Computed values

DFT-r2SCAN run on Ag3LiNp2S6 [C2/m] finished: hole eff. mass (b direction) = 0.91 m0, hole effective mass along c = 1.5 m0, hole effective mass along a* = 23 m0